Cl-terminated Si(100)-(2×1) (one Cl per dimer atom), etch step (*Si)2(*SiCl)SnCl + Cl2(g) → (*Si)(*SiCl)SnCl2 + *SiCl (Cl2 breaking the Sn-Si back bond; Sn in place of the reacting Si atom), 1.18 nm² cell; HSE06-D3(BJ)//r2SCAN+rVV10 with a ωB97M-V cluster correction (remark: not checked against measurements); pre-reaction adsorption energy (negative = favorable) -0.17 eV; reaction energy from separated reactants to product -1.54 eV
hydroxylated MgO(111) with 13.1 bridging OH per nm², reaction O-Mg(C5H5)* + H2O → O-Mg(OH)* + CpH (co-reactant's ligand exchange; following O-H* + MgCp2 → O-Mg(C5H5)* + CpH; the grafted Mg is bonded to one O and two OH of the surface), 0.91 nm² cell; rev-vdW-DF2//r2SCAN+rVV10 (remark: not checked against measurements); adsorption energy prior to reaction, negative for binding -0.70 eV; net reaction energy including product desorption, from separated reactants to separated products 0.22 eV; E(adsorbed products) − E(separated reactants), before desorption -0.03 eV; desorption energy of the gaseous product 0.25 eV
(110)-oriented IrO2 with a clean surface, etch step CHF3(g) → CHF (on 1 O) + 2 F (each on 1 Ir) (CHF3 breaking its C-F bond), 1.20 nm² cell; rev-vdW-DF2//r2SCAN+rVV10 (remark: not checked against measurements); pre-reaction adsorption energy, negative for a bound state -0.60 eV
δ-ZnCl2(100), ligand transfer Cl* + HCOOH → HCOO* + HCl, which hands HCOO to a top Zn atom (originally bonded to 4 Cl), 1.82 nm² cell; ωB97M-V//r2SCAN+rVV10 (remark: not checked against measurements); pre-reaction adsorption energy, negative for a bound state -0.47 eV; reaction energy ΔE = E(separated products) − E(separated reactants) 0.23 eV; energy of the adsorbed products relative to the separated reactants, before desorption -0.01 eV; product desorption energy 0.24 eV
hydroxylated monoclinic ZrO2(-111), with 4.5 bridging OH per nm², reaction O-Zr(C5H5)(NMe2)2* + O3 → O-Zr(NMe2)2(C5H5O3)* (oxidant's insertion; following O-H* + ZrCp(NMe2)3 → O-Zr(C5H5)(NMe2)2* + HNMe2; the grafted Zr is bonded to two O of the surface), 1.33 nm² cell; RPBE//r2SCAN+rVV10 (remark: not checked against measurements; an electron probably moves on adsorption; the surface has already gained unpaired spins); adsorption energy prior to reaction, negative for binding -0.29 eV
clean In0.5Ga0.5As(110), reaction PH3(g) → PH2* + H* (dissociative adsorption; PH2 goes to the Ga atom and H to the As atom) at two bonded surface atoms (bare Ga and bare As), 1.46 nm² cell; rev-vdW-DF2//r2SCAN+rVV10 (remark: not checked against measurements; one random arrangement of the alloy); adsorption energy prior to reaction, negative for binding -0.61 eV; reaction energy relative to the separated reactants -0.36 eV
fluorinated anatase TiO2(101) (10.3 F nm⁻²), ligand transfer F* + TiCl4 → Cl* + TiFCl3, which hands Cl to a top Ti atom (originally bonded to 4 O and 2 F), 1.16 nm² cell; rev-vdW-DF2//r2SCAN+rVV10 (remark: not checked against measurements); pre-reaction adsorption energy, negative for a bound state -0.29 eV; reaction energy ΔE = E(separated products) − E(separated reactants) -0.02 eV; energy of the adsorbed products relative to the separated reactants, before desorption -0.29 eV; product desorption energy 0.27 eV
Cl/Si(001)-(2×1), Cl-covered everywhere but the reaction site, reaction C2H4(g) → C2H4* (addition to dangling bonds; one C atom bonds to each site) at the two atoms of one dimer (bare Ge and bare Ge), 2.36 nm² cell; ωB97M-V//r2SCAN+rVV10 with a CCSD(T) cluster correction (remark: not checked against measurements); adsorption energy prior to reaction, negative for binding -0.97 eV; reaction energy relative to the separated reactants -1.75 eV